Calculated properties

compound & symmetry & system & functional & remark & result \\
\hline
K2TeCl4Br2 & I4/mmm & - & PET-MAD-S 1.6 (machine-learned potential) & without LO-TO splitting & maximum zone-center phonon frequency (no LO-TO splitting) 281 cm^-1 \\
SrSn3Ti4O12 & Amm2 & at 16 GPa & MVS & doubtful & effective mass of electrons 0.90 m₀ \\
hexagonal zirconium monoxide & P-62m & +1.5% biaxial strain in the (0001) plane, other dimensions held & DFT (r2SCAN) & - & average DOS within approximately ±0.2 eV of the Fermi level 0.038 states/eV per atom; mean biaxial stress (tension positive) 6.703 GPa \\
HZO (HfZrO4) & P21/c & - & DFT (r2SCAN) & - & theoretical minimum direct energy gap 4.231 eV \\